First-principles data

| Formula | System | Functional | Remark | Result |
|---|---|---|---|---|
| PrMg(100) [Pm$\bar{3}$m]/Al$_5$C$_3$N(0001) [P6$_3$/mmc] Schottky contact | - | r2SCAN+rVV10 with HSE06 band edges | this method failed a lab check: a barrier's change between two metals on one substrate; 4f levels left out | electron barrier 0.26 eV; hole barrier 2.04 eV |
| TiN(001) on Sb$_2$O$_3$(100) | - | r2SCAN+rVV10 with HSE06 band edges | - | electron barrier -0.01 eV |
| GaN(10$\bar{1}$0) contacted by VPd$_2$ | - | r2SCAN with HSE06 band edges | this method failed its lab check | electron barrier 0.61 eV; hole barrier 2.54 eV |
| AlP(110) contacted by CoSi | - | r2SCAN with HSE06 band edges | this method failed a lab check: a barrier's change between two contacts on one III–V crystal; this method failed a lab check: a barrier's change between two nitrides or other such compounds on Si or Ge | electron barrier 0.93 eV; hole barrier 1.33 eV |
| Cr(110) on NaTaO$_3$(120) | - | r2SCAN+rVV10 with HSE06 band edges | - | electron barrier 0.03 eV |
| oxygen on an interstitial interface site of a TiSi(101) film on Si(001) | impurity sheet density 1.69×10¹⁴ cm⁻² | r2SCAN meta-GGA | another sort of site lies lower; an idealized interface; this method failed its lab check | electron barrier 0.37 eV; hole barrier 0.41 eV |
| diamond(110) contacted by TiSb | - | r2SCAN with HSE06 band edges | this method failed its lab check | electron barrier 4.30 eV; hole barrier 1.00 eV |
| Re(0001) on MgGa$_2$O$_4$(001) | - | r2SCAN+rVV10 with HSE06 band edges | - | electron barrier 1.51 eV |